DD-r²SCANH predicts that a substitutional Ir impurity at the Bi site in hexagonal Bi2Si3O9 (space group P63/m) (1/4 substitution) has a theoretical largest eigenvalue gap in the neighborhood of the Fermi level of 5.005 eV and a theoretical energy separation between the highest filled and lowest empty states of 5.005 eV.
mBJ gives orthorhombic TeO2 (tellurium dioxide) (space group P212121) a theoretical largest eigenvalue gap in the neighborhood of the Fermi level of 3.946 eV and a theoretical energy separation between the highest filled and lowest empty states of 3.946 eV. As measured, TeO2 (P41212) has an optical gap of 3.5 eV.
revTPSS predicts that monoclinic Si2C3 (space group Cm) has a theoretical largest eigenvalue gap in the neighborhood of the Fermi level of 0.542 eV and a theoretical energy separation between the highest filled and lowest empty states of 0.542 eV.
HSE gives GeBiSbTe4 (space group P2) a theoretical largest eigenvalue gap in the neighborhood of the Fermi level of 0.201 eV and a theoretical energy separation between the highest filled and lowest empty states of 0.201 eV. Experiment gives GeBiSbTe4 (trigonal, R-3m) a band gap of 0.2 eV.
r²SCANh predicts that a substitutional N impurity at the O site (4-fold site) in monoclinic NaC2O2 (space group P21/c) (dopant: N, 6.25%) has a theoretical largest eigenvalue gap in the neighborhood of the Fermi level of 2.102 eV, a theoretical energy separation between the highest filled and lowest empty states of 2.102 eV, a total spin moment per cell of 1 μ_B and a highest spin moment of any atom of 0.334 μ_B.
rev-vdW-DF2 gives tetragonal ordered Ge0.25Si0.75 (space group P-4m2) a theoretical largest eigenvalue gap in the neighborhood of the Fermi level of 0.483 eV and a theoretical energy separation between the highest filled and lowest empty states of 0.483 eV.
HISS gives monoclinic ordered Ga0.375Al0.625As0.875Sb0.125 (space group Cm) a theoretical largest eigenvalue gap in the neighborhood of the Fermi level of 1.976 eV and a theoretical energy separation between the highest filled and lowest empty states of 1.976 eV.
HSE gives a neutral Sn interstitial in MgZnSn3O8 (space group Cm) (26-atom cell) a theoretical largest eigenvalue gap in the neighborhood of the Fermi level of 2.059 eV and a theoretical energy separation between the highest filled and lowest empty states of 2.059 eV.
r²SCAN predicts that monoclinic LiInSi2O6 (space group C2/c) has a theoretical largest eigenvalue gap in the neighborhood of the Fermi level of 4.576 eV and a theoretical energy separation between the highest filled and lowest empty states of 4.576 eV.
HSE gives a substitutional Ru impurity at the Fe site in monoclinic FePS (space group P21/c) (1/12 substitution) (remark: doubtful: the cell isn't fully relaxed) a theoretical largest eigenvalue gap in the neighborhood of the Fermi level of 1.383 eV and a theoretical energy separation between the highest filled and lowest empty states of 1.383 eV. Measurements on undoped FePS (arsenopyrite type, P21/c) find a band gap of 0.25 eV (ceramic, thermal gap, from data above 500 K, resistivity versus temperature).
HSE gives a substitutional Nb impurity at the Mo site in hexagonal W2MoTe6 (space group P-6m2) (1/4 substitution) a theoretical largest eigenvalue gap in the neighborhood of the Fermi level of 0.982 eV and a theoretical energy separation between the highest filled and lowest empty states of 0.000 eV.
LDA gives triclinic ordered Ga0.75Al0.25P (space group P-1) a theoretical largest eigenvalue gap in the neighborhood of the Fermi level of 0.589 eV and a theoretical energy separation between the highest filled and lowest empty states of 0.589 eV.